Computed values

A vanadium dopant on an Al site in YAl₃N₄ (space group Cm) (ordered alloy, Wyckoff position 2a, coordinated by 4 N at an average distance of 1.95 Å) was studied in DD-RSH-CAM, where its distance from the V atom to its nearest neighbour, N (charge -1) equals 2.08 Å and its displacement of the V atom from the lattice site (charge -1) equals 0.12 Å.